DFT results

InAsP (P fraction 0.625)/CdSe heterostructure grown on GaSb(110)
functional: HSE06+SOC
remark: this method failed a lab check: barrier for electrons
electron barrier from InAs<sub>0.375</sub>P<sub>0.625</sub> into CdSe: 0.173 eV

CdSSe (Se fraction 0.1875)/ZnMgSe (Zn fraction 0.875) heterostructure grown on InP(001)
functional: HSE06+SOC
electron barrier from CdS<sub>0.8125</sub>Se<sub>0.1875</sub> into Zn<sub>0.875</sub>Mg<sub>0.125</sub>Se: 0.680 eV
hole barrier from CdS<sub>0.8125</sub>Se<sub>0.1875</sub> into Zn<sub>0.875</sub>Mg<sub>0.125</sub>Se: -0.418 eV
calculated band gap of CdS<sub>0.8125</sub>Se<sub>0.1875</sub>: 1.90 eV
calculated band gap of Zn<sub>0.875</sub>Mg<sub>0.125</sub>Se: 2.17 eV